Simulation summary

Ba4Sr3LaIr4Ta4O24 (P-43m) | DFT-r2SCAN | ρ: 8.89 g/cc | energy relative to competing phases: 105 meV/atom | E_coh per atom: 6.30 eV atom⁻¹ | N(EF): 0.26 per eV per atom
CaMgHf2O6 (R-3) | DFT-r2SCAN | ρ: 6.88 g/cc | E_coh per atom: 6.86 eV atom⁻¹
HfTi12 (P63/m) | DFT-r2SCAN | ρ: 5.43 g/cc | energy relative to competing phases: 28 meV/atom | E_coh per atom: 4.78 eV atom⁻¹ | N(EF): 0.89 per eV per atom
Mg2BePCl3 (P-3m1) | SCAN | ρ: 2.35 g/cc
Y2I2Cl (C2/m) | optB86b-vdW | ρ: 4.63 g/cc | energy relative to competing phases: 42 meV/atom
LiHg2Cd8MoS12 (P1) | r2SCAN+rVV10 | ρ: 5.07 g/cc | energy relative to competing phases: 137 meV/atom | E_coh per atom: 3.00 eV atom⁻¹
YAl3C3 (R-3m) | DFT-r2SCAN | ρ: 3.88 g/cc | E_coh per atom: 5.77 eV atom⁻¹ | N(EF): 0.103 per eV per atom
SrSi4O9 (C2) | DFT-r2SCAN | ρ: 2.87 g/cc | energy relative to competing phases: 42 meV/atom | E_coh per atom: 6.33 eV atom⁻¹
ZnRe2N4 (P63/mmc) | DFT-r2SCAN | ρ: 10.44 g/cc
Sc5Mg12Al (P31m) | DFT-r2SCAN | ρ: 2.20 g/cc | energy relative to competing phases: 52 meV/atom | E_coh per atom: 2.50 eV atom⁻¹ | N(EF): 0.57 per eV per atom
WSeS (C2/m) | r2SCAN+rVV10 | ρ: 8.38 g/cc | energy relative to competing phases: 1 meV/atom | E_coh per atom: 5.49 eV atom⁻¹
TiTaS (P4/nmm) | DFT-r2SCAN | ρ: 8.38 g/cc | energy relative to competing phases: 73 meV/atom | E_coh per atom: 6.23 eV atom⁻¹ | N(EF): 0.41 per eV per atom
Er2OsPt (Fm-3m) | DFT-r2SCAN | ρ: 15.35 g/cc | energy relative to competing phases: 108 meV/atom | N(EF): 0.28 per eV per atom
LuAu7Sc6O14 (P63/m) | DFT-r2SCAN | ρ: 8.63 g/cc | energy relative to competing phases: 25 meV/atom | E_coh per atom: 5.69 eV atom⁻¹
K8Ba7Nb8TeS32 (P1) | DFT-r2SCAN | ρ: 3.18 g/cc | energy relative to competing phases: 23 meV/atom | E_coh per atom: 4.60 eV atom⁻¹
BaTi3O7 (C2/c) | DFT-r2SCAN | ρ: 4.85 g/cc | energy relative to competing phases: 27 meV/atom | E_coh per atom: 6.63 eV atom⁻¹ [expt.: BaTi3O7 (phase not stated): density 4.7 g/cm³ (given as specific gravity)]
ordered LiBaSr0.5Ca0.5SiN3 (Cc) | DFT-r2SCAN | ρ: 4.26 g/cc | E_coh per atom: 4.61 eV atom⁻¹
ordered Ba0.875Ca0.125O2 (I-42m) | DFT-r2SCAN | ρ: 5.36 g/cc | energy relative to competing phases: 29 meV/atom | E_coh per atom: 4.64 eV atom⁻¹
Ca5H2Si2O8 (P21/c) | DFT-r2SCAN | ρ: 2.68 g/cc | energy relative to competing phases: 3 meV/atom | E_coh per atom: 5.62 eV atom⁻¹
KTi9SnSb10 (P6/mmm) | r2SCAN+rVV10 | ρ: 5.89 g/cc | energy relative to competing phases: 79 meV/atom | E_coh per atom: 4.13 eV atom⁻¹ | N(EF): 0.58 per eV per atom
CuSbAs2 (P-4m2) | r2SCAN+rVV10 | ρ: 5.84 g/cc | energy relative to competing phases: 78 meV/atom | E_coh per atom: 3.19 eV atom⁻¹ | N(EF): 0.16 per eV per atom
Ca3Ga (Pm-3m) | DFT-r2SCAN | ρ: 2.58 g/cc | energy relative to competing phases: 174 meV/atom | E_coh per atom: 2.43 eV atom⁻¹ | N(EF): 0.90 per eV per atom
Zr3O (P63/mmc) | DFT-r2SCAN | ρ: 6.65 g/cc | energy relative to competing phases: 163 meV/atom | E_coh per atom: 6.34 eV atom⁻¹ | N(EF): 0.85 per eV per atom
Au2AlO2 (P-3m1) | DFT-r2SCAN | ρ: 12.42 g/cc | E_coh per atom: 4.71 eV atom⁻¹ | N(EF): 0.098 per eV per atom
Na5Fe4(AsO4)5(SeO4) (I-4c2) | r2SCAN+rVV10 | ρ: 4.32 g/cc | energy relative to competing phases: 11 meV/atom | E_coh per atom: 4.49 eV atom⁻¹
chalcopyrite CuAlS2 (I-42d) | DFT-r2SCAN | ρ: 3.50 g/cc | energy relative to competing phases: -64 meV/atom | E_coh per atom: 4.32 eV atom⁻¹ [expt.: density 3.45 g/cm³]
Ta3VC4 (R-3m) | DFT-r2SCAN | ρ: 12.52 g/cc | energy relative to competing phases: 39 meV/atom | E_coh per atom: 7.97 eV atom⁻¹ | N(EF): 0.32 per eV per atom
GdAl22Si6BO48 (Pm) | DFT-r2SCAN | ρ: 3.82 g/cc | E_coh per atom: 6.41 eV atom⁻¹
R-Nb2O5 | DFT-r2SCAN | ρ: 4.50 g/cc | energy relative to competing phases: 8 meV/atom | E_coh per atom: 6.75 eV atom⁻¹ [expt.: Nb2O5 (phase not stated): density 4.47 g/cm³, cohesive energy 6.79 eV per atom]
BaSr2(O2)3 (P-1) | DFT-r2SCAN | ρ: 5.00 g/cc | energy relative to competing phases: 10 meV/atom | E_coh per atom: 4.60 eV atom⁻¹
ZrIr (Pmma) | DFT-r2SCAN | ρ: 12.83 g/cc | energy relative to competing phases: 17 meV/atom | E_coh per atom: 7.36 eV atom⁻¹ | N(EF): 0.61 per eV per atom
LiIr2Pt2 (P-3m1) | DFT (LDA) | ρ: 18.80 g/cc | energy relative to competing phases: 112 meV/atom | N(EF): 0.78 per eV per atom